Relaxed structures from a DFT study of the asymmetric 70.5° tilt grain boundary about [110], (0 0 1)/(-2 2 1) in fcc Cu

They can include metastable forms and reference structures, such as a clean host or a free molecule. Learned potentials proposed many of the starting structures, and made any amorphous part.

A form of the boundary (Cu153), relaxed in r2SCAN:
153
Lattice="7.5851 0 -0.0003 0 7.5851 0.0065 3.7816 -1.2036 30.7202" pbc="T T T"
Cu 1.264 1.278 0.027
Cu 3.792 1.277 0.028
Cu 6.321 1.278 0.028
Cu 6.32 3.819 0.001
Cu 2.528 -0.031 1.762
Cu 5.056 -0.032 1.762
Cu 7.585 -0.032 1.762
Cu 2.528 2.551 1.815
Cu 5.056 2.551 1.815
Cu 7.585 2.551 1.814
Cu 2.528 5.064 1.782
Cu 5.056 5.064 1.782
Cu 7.585 5.064 1.782
Cu 1.264 1.207 3.51
Cu 3.792 1.208 3.51
Cu 6.32 1.207 3.51
Cu 1.263 3.862 3.604
Cu 3.792 3.863 3.603
Cu 6.321 3.862 3.603
Cu 1.264 6.308 3.608
Cu 3.792 6.309 3.608
Cu 6.32 6.308 3.608
Cu 2.528 2.469 5.178
Cu 5.056 2.469 5.178
Cu 7.584 2.468 5.179
Cu 2.527 -0.007 5.384
Cu 5.056 -0.007 5.384
Cu 7.584 -0.008 5.384
Cu 2.527 5.148 5.542
Cu 5.056 5.148 5.542
Cu 7.584 5.147 5.542
Cu 1.263 3.543 6.932
Cu 3.791 3.544 6.932
Cu 6.32 3.544 6.932
Cu 2.527 1.362 7.378
Cu 5.055 1.362 7.378
Cu 7.584 1.362 7.378
Cu 1.263 6.706 7.495
Cu 3.791 6.706 7.495
Cu 6.319 6.706 7.495
Cu 2.526 4.81 8.57
Cu 5.055 4.81 8.57
Cu 7.583 4.81 8.571
Cu 1.262 2.599 9.174
Cu 3.79 2.599 9.174
Cu 6.318 2.599 9.174
Cu 2.525 0.392 9.6
Cu 5.054 0.392 9.6
Cu 7.582 0.392 9.6
Cu 3.79 5.971 10.317
Cu 6.318 5.971 10.317
Cu 8.846 5.971 10.317
Cu 2.525 3.858 10.924
Cu 5.053 3.858 10.924
Cu 7.582 3.858 10.924
Cu 3.788 1.7 11.458
Cu 6.317 1.7 11.458
Cu 8.845 1.7 11.458
Cu 2.524 -0.372 12.079
Cu 5.052 -0.372 12.079
Cu 7.581 -0.372 12.079
Cu 3.788 5.109 12.698
Cu 6.316 5.109 12.698
Cu 8.845 5.109 12.698
Cu 2.523 2.983 13.266
Cu 5.052 2.983 13.266
Cu 7.58 2.983 13.266
Cu 3.787 0.886 13.867
Cu 6.316 0.886 13.866
Cu 8.844 0.886 13.866
Cu 2.523 6.368 14.471
Cu 5.051 6.368 14.471
Cu 7.58 6.368 14.471
Cu 3.787 4.255 15.064
Cu 6.315 4.255 15.064
Cu 8.843 4.255 15.064
Cu 2.522 2.153 15.658
Cu 5.05 2.153 15.657
Cu 7.579 2.153 15.657
Cu 6.314 0.04 16.25
Cu 8.843 0.04 16.25
Cu 3.786 0.04 16.25
Cu 2.521 5.522 16.855
Cu 5.05 5.522 16.855
Cu 7.578 5.522 16.855
Cu 3.785 3.424 17.456
Cu 6.314 3.425 17.456
Cu 8.842 3.425 17.456
Cu 2.521 1.299 18.023
Cu 5.049 1.299 18.023
Cu 7.577 1.299 18.023
Cu 3.785 6.78 18.642
Cu 6.313 6.78 18.642
Cu 8.841 6.78 18.642
Cu 2.52 4.708 19.263
Cu 5.049 4.708 19.263
Cu 7.577 4.708 19.263
Cu 3.784 2.55 19.797
Cu 6.312 2.55 19.798
Cu 8.841 2.55 19.798
Cu 2.519 0.437 20.404
Cu 5.048 0.437 20.404
Cu 7.576 0.437 20.404
Cu 3.784 6.016 21.122
Cu 6.312 6.016 21.121
Cu 8.84 6.016 21.121
Cu 5.047 3.809 21.547
Cu 7.575 3.809 21.547
Cu 10.104 3.809 21.547
Cu 3.782 1.598 22.151
Cu 6.311 1.598 22.151
Cu 8.839 1.598 22.151
Cu 5.046 -0.298 23.226
Cu 7.574 -0.298 23.227
Cu 10.103 -0.298 23.226
Cu 3.782 5.046 23.343
Cu 6.31 5.046 23.343
Cu 8.839 5.046 23.343
Cu 5.046 2.864 23.79
Cu 7.574 2.864 23.79
Cu 10.102 2.864 23.79
Cu 3.781 1.261 25.18
Cu 6.31 1.26 25.179
Cu 8.838 1.26 25.179
Cu 3.781 6.416 25.337
Cu 6.309 6.415 25.338
Cu 8.838 6.415 25.337
Cu 3.781 3.94 25.543
Cu 6.31 3.939 25.543
Cu 8.838 3.939 25.543
Cu 5.045 0.1 27.113
Cu 7.574 0.099 27.113
Cu 10.102 0.1 27.113
Cu 5.045 2.546 27.118
Cu 7.573 2.545 27.118
Cu 10.102 2.546 27.118
Cu 5.045 5.201 27.211
Cu 7.573 5.2 27.211
Cu 10.102 5.201 27.211
Cu 3.781 1.344 28.939
Cu 6.309 1.344 28.939
Cu 8.837 1.344 28.939
Cu 3.781 3.857 28.907
Cu 6.309 3.857 28.907
Cu 8.837 3.857 28.907
Cu 3.78 6.44 28.959
Cu 6.309 6.44 28.959
Cu 8.837 6.439 28.959
Cu 5.046 2.589 30.72
Cu 7.574 2.589 30.72
Cu 5.045 5.13 30.694
Cu 7.573 5.131 30.694
Cu 10.101 5.13 30.694

A form of the boundary (Cu154), relaxed in r2SCAN:
154
Lattice="7.5851 0 0.0016 0 7.5851 0.0034 2.5143 -3.2312 31.0164" pbc="T T T"
Cu 1.896 0.63 0.906
Cu 4.427 0.634 0.886
Cu 6.95 0.634 0.886
Cu 1.896 3.143 0.88
Cu 4.429 3.145 0.872
Cu 6.948 3.145 0.872
Cu 1.896 5.703 0.926
Cu 4.428 5.706 0.908
Cu 6.95 5.705 0.908
Cu 0.62 4.39 2.641
Cu 3.172 4.39 2.641
Cu 5.689 4.4 2.648
Cu 0.619 1.893 2.684
Cu 3.173 1.893 2.684
Cu 5.689 1.892 2.692
Cu 0.618 6.986 2.716
Cu 3.174 6.986 2.716
Cu 5.689 6.996 2.704
Cu 1.896 5.606 4.343
Cu 4.457 5.664 4.39
Cu 6.92 5.664 4.389
Cu 1.896 0.71 4.489
Cu 1.896 3.141 4.471
Cu 4.432 3.155 4.485
Cu 6.946 3.155 4.485
Cu 4.466 0.69 4.581
Cu 6.91 0.69 4.582
Cu 0.644 6.842 5.982
Cu 3.146 6.842 5.982
Cu 0.629 4.413 6.22
Cu 3.166 4.413 6.22
Cu 5.69 4.519 6.204
Cu 0.632 2.005 6.416
Cu 3.158 2.004 6.416
Cu 5.687 2.117 6.47
Cu 4.471 0.323 7.597
Cu 6.903 0.323 7.596
Cu 1.895 0.344 7.699
Cu 5.686 5.834 8.145
Cu 3.164 5.805 8.181
Cu 8.208 5.804 8.181
Cu 1.895 3.584 8.34
Cu 4.427 3.612 8.339
Cu 6.948 3.612 8.338
Cu 3.175 1.637 9.273
Cu 5.687 1.644 9.257
Cu 8.199 1.637 9.272
Cu 4.425 -0.516 9.916
Cu 6.948 -0.515 9.915
Cu 1.894 -0.533 9.955
Cu 3.156 4.862 10.398
Cu 5.686 4.87 10.375
Cu 8.217 4.862 10.397
Cu 1.894 2.822 11.025
Cu 4.425 2.832 11.028
Cu 6.947 2.832 11.027
Cu 3.162 0.735 11.669
Cu 5.686 0.738 11.66
Cu 8.21 0.736 11.669
Cu 1.893 6.166 12.234
Cu 4.421 6.169 12.213
Cu 6.95 6.169 12.212
Cu 3.156 4.075 12.82
Cu 5.685 4.082 12.814
Cu 8.215 4.075 12.819
Cu 1.893 1.983 13.436
Cu 4.423 1.985 13.437
Cu 6.948 1.986 13.435
Cu 3.158 -0.14 14.017
Cu 5.685 -0.14 14.01
Cu 8.213 -0.138 14.015
Cu 1.893 5.341 14.616
Cu 4.42 5.344 14.612
Cu 6.95 5.343 14.609
Cu 3.158 3.242 15.217
Cu 5.684 3.245 15.215
Cu 8.213 3.242 15.215
Cu 1.892 1.126 15.802
Cu 4.421 1.123 15.802
Cu 6.948 1.126 15.8
Cu 3.156 -0.975 16.409
Cu 5.686 -0.976 16.405
Cu 8.213 -0.973 16.401
Cu 1.893 4.506 17.002
Cu 4.421 4.508 17.007
Cu 6.948 4.508 17.001
Cu 3.158 2.382 17.582
Cu 5.683 2.383 17.58
Cu 8.213 2.385 17.581
Cu 1.891 0.293 18.199
Cu 4.421 0.286 18.203
Cu 6.949 0.293 18.198
Cu 3.156 -1.801 18.805
Cu 5.684 -1.801 18.805
Cu 8.213 -1.798 18.783
Cu 1.895 3.632 19.349
Cu 6.944 3.633 19.348
Cu 4.42 3.63 19.357
Cu 3.159 1.536 19.99
Cu 5.681 1.536 19.989
Cu 8.212 1.546 19.993
Cu 1.889 -0.494 20.62
Cu 4.419 -0.502 20.643
Cu 6.95 -0.495 20.62
Cu 3.158 4.883 21.102
Cu 5.681 4.883 21.102
Cu 8.212 4.901 21.062
Cu 1.907 2.731 21.745
Cu 6.931 2.731 21.744
Cu 4.419 2.724 21.76
Cu 3.158 0.756 22.679
Cu 5.679 0.755 22.678
Cu 8.211 0.784 22.677
Cu 1.897 -1.436 22.836
Cu 6.941 -1.437 22.836
Cu 4.419 -1.466 22.872
Cu 8.211 4.024 23.318
Cu 3.202 4.045 23.421
Cu 5.635 4.044 23.421
Cu 4.418 2.251 24.548
Cu 6.948 2.363 24.601
Cu 9.474 2.363 24.601
Cu 4.416 -0.151 24.813
Cu 6.94 -0.045 24.797
Cu 9.477 -0.045 24.797
Cu 6.96 -2.474 25.035
Cu 9.462 -2.474 25.035
Cu 3.196 3.678 26.436
Cu 5.64 3.678 26.436
Cu 3.16 1.213 26.532
Cu 5.674 1.213 26.533
Cu 8.209 1.227 26.546
Cu 8.21 3.658 26.528
Cu 3.186 -1.296 26.628
Cu 5.648 -1.297 26.628
Cu 8.21 -1.238 26.675
Cu 4.417 -2.628 28.313
Cu 6.932 -2.618 28.301
Cu 9.488 -2.618 28.301
Cu 4.417 2.476 28.325
Cu 6.933 2.475 28.333
Cu 9.487 2.475 28.333
Cu 4.417 -0.032 28.369
Cu 6.933 -0.022 28.376
Cu 9.486 -0.022 28.376
Cu 3.156 -1.337 30.109
Cu 5.678 -1.338 30.109
Cu 8.21 -1.335 30.092
Cu 3.157 1.223 30.145
Cu 5.677 1.223 30.145
Cu 8.21 1.225 30.138
Cu 3.156 3.734 30.131
Cu 5.678 3.734 30.131
Cu 8.21 3.738 30.111

A form of the boundary (Cu154), relaxed in r2SCAN:
154
Lattice="7.5851 0 0.0019 0 7.5851 0.0008 -0.9893 -3.4097 31.0144" pbc="T T T"
Cu 0.004 1.277 0.025
Cu 2.535 1.275 0.031
Cu 5.054 1.277 0.016
Cu 0 3.793 0
Cu 2.533 3.79 0.006
Cu 1.263 -0.032 1.761
Cu 3.812 -0.029 1.773
Cu 6.322 -0.026 1.763
Cu 1.264 2.551 1.811
Cu 3.803 2.55 1.823
Cu 6.316 2.556 1.799
Cu 1.252 5.06 1.779
Cu 3.792 5.056 1.795
Cu 6.306 5.063 1.78
Cu -0.001 1.225 3.504
Cu 2.545 1.196 3.488
Cu 5.105 1.239 3.536
Cu -0.041 3.862 3.6
Cu 2.503 3.855 3.6
Cu -0.007 6.308 3.604
Cu 2.516 6.305 3.589
Cu 5.066 6.303 3.606
Cu 5.049 3.847 3.655
Cu 1.24 2.461 5.13
Cu 3.765 2.423 5.176
Cu 6.397 2.55 5.338
Cu 1.356 -0.013 5.381
Cu 3.889 -0.023 5.351
Cu 6.425 0.021 5.359
Cu 3.616 5.149 5.506
Cu 1.05 5.12 5.559
Cu 6.175 5.157 5.616
Cu 2.321 3.535 6.847
Cu 4.835 3.563 6.887
Cu 0.442 1.41 7.141
Cu 2.969 1.216 7.2
Cu 5.493 1.238 7.2
Cu 2.121 6.524 7.493
Cu 4.642 6.563 7.491
Cu 7.189 6.676 7.514
Cu 0.774 4.63 8.325
Cu 3.402 4.7 8.539
Cu 5.946 4.76 8.492
Cu 6.967 2.561 8.939
Cu 1.941 2.524 9.014
Cu 4.464 2.501 9.034
Cu 0.795 0.377 9.403
Cu 3.318 0.323 9.453
Cu 5.849 0.352 9.454
Cu 2.034 5.904 10.139
Cu 4.601 5.927 10.212
Cu 7.147 5.94 10.165
Cu 0.735 3.795 10.736
Cu 3.273 3.781 10.81
Cu 5.802 3.788 10.775
Cu 2.045 1.64 11.306
Cu 4.567 1.631 11.324
Cu 7.101 1.648 11.276
Cu 0.786 -0.419 11.921
Cu 3.301 -0.439 11.933
Cu 5.848 -0.423 11.942
Cu 2.022 5.052 12.536
Cu 7.088 5.052 12.535
Cu 4.562 5.047 12.56
Cu 0.773 2.925 13.095
Cu 3.302 2.92 13.129
Cu 5.832 2.918 13.113
Cu 2.04 0.828 13.716
Cu 4.567 0.82 13.725
Cu 7.1 0.832 13.713
Cu 0.769 -1.272 14.316
Cu 3.298 -1.277 14.324
Cu 5.832 -1.276 14.329
Cu 2.036 4.194 14.9
Cu 4.569 4.19 14.913
Cu 7.095 4.19 14.902
Cu 0.774 2.093 15.503
Cu 3.302 2.089 15.508
Cu 5.83 2.086 15.512
Cu -0.492 -0.011 16.113
Cu 2.035 -0.012 16.102
Cu 4.568 -0.016 16.115
Cu 0.771 5.455 16.686
Cu 3.305 5.456 16.691
Cu 5.834 5.451 16.699
Cu -0.496 3.346 17.302
Cu 2.037 3.358 17.29
Cu 4.564 3.351 17.299
Cu 0.771 1.26 17.902
Cu 3.301 1.259 17.886
Cu 5.83 1.254 17.92
Cu -0.485 -0.873 18.48
Cu 2.042 -0.869 18.455
Cu 4.582 -0.873 18.479
Cu 0.756 4.602 19.073
Cu 3.302 4.618 19.082
Cu 5.817 4.597 19.094
Cu -0.497 2.53 19.739
Cu 2.036 2.548 19.691
Cu 4.559 2.539 19.709
Cu 0.801 0.391 20.24
Cu 3.331 0.398 20.205
Cu 5.868 0.383 20.28
Cu -0.543 -1.761 20.85
Cu 2.002 -1.749 20.803
Cu 4.57 -1.725 20.876
Cu 0.754 3.827 21.561
Cu 5.808 3.801 21.612
Cu 3.286 3.856 21.562
Cu 2.14 1.678 21.981
Cu 4.662 1.655 22.001
Cu -0.364 1.617 22.076
Cu 0.658 -0.581 22.523
Cu 3.202 -0.521 22.476
Cu 5.83 -0.451 22.69
Cu -0.585 -2.498 23.501
Cu 1.962 -2.385 23.524
Cu 4.483 -2.346 23.522
Cu 1.111 2.94 23.815
Cu 3.634 2.962 23.815
Cu 6.161 2.768 23.874
Cu 1.769 0.616 24.128
Cu 4.283 0.644 24.168
Cu 0.428 -0.978 25.399
Cu 2.988 -0.971 25.509
Cu 5.554 -0.941 25.456
Cu 5.248 4.192 25.634
Cu 0.206 1.629 25.677
Cu 0.179 4.157 25.656
Cu 2.715 4.201 25.664
Cu 2.838 1.756 25.839
Cu 5.364 1.718 25.885
Cu 1.538 -2.124 27.409
Cu 4.087 -2.126 27.426
Cu 6.611 -2.13 27.411
Cu 1.555 0.332 27.36
Cu 4.101 0.324 27.415
Cu 6.645 0.317 27.415
Cu 1.499 2.94 27.479
Cu 4.058 2.983 27.527
Cu 6.604 2.953 27.511
Cu 0.298 -0.884 29.235
Cu 2.812 -0.877 29.221
Cu 5.352 -0.882 29.236
Cu 0.287 1.622 29.216
Cu 2.8 1.629 29.192
Cu 5.34 1.627 29.205
Cu 2.791 4.208 29.242
Cu 0.281 4.204 29.252
Cu 5.34 4.21 29.254
Cu 4.071 0.388 31.009
Cu -0.986 2.901 30.988
Cu 1.549 2.902 30.999
Cu 4.068 2.904 30.984
